DFT results

We ran HSE on N-for-O substitution near the interface of a-SiO2 capping a-InGaZnO4 (model 2) (3.5 Å deep in a-InGaZnO4, measured from interface 2) (remark: one site in one model; includes a wider rearrangement of the stack; an unsure charge correction; its depth differs with its charge; this method missed its lab check) and found that its defect level (+5/+3) above E_V of a-InGaZnO4 is 1.05 eV.